1. MoLaMgTlO6 (F-43m): GGA-PBE formation energy from the elements -2.24 eV/atom
2. MgMoO4 (I41/amd): GGA-PBEsol formation energy from the elements -2.30 eV/atom; vs expt.: MgMoO4 (C2/m): formation enthalpy = -329.9 kcal/mol (298 K)